First-principles data

vdW-DF3-opt2 run on monoclinic Y3Cu4Zn2 (C2/m), (010)-oriented surface, 4.3 Å film finished: vacuum work function = 3.10 eV
DFT-r2SCAN run on cubic Li2CdGe (Fm-3m), (110)-oriented surface, 6.7 Å film (remark: doubtful) finished: vacuum work function = 3.97 eV
HSEsol run on tetragonal V8W (I4/mmm), (101)-oriented surface, 11.3 Å film finished: vacuum work function = 3.87 eV
DFT-PBEsol run on tetragonal CaMnRuSi2 (I-4m2), (100)-oriented surface, 7.9 Å film finished: vacuum work function = 4.16 eV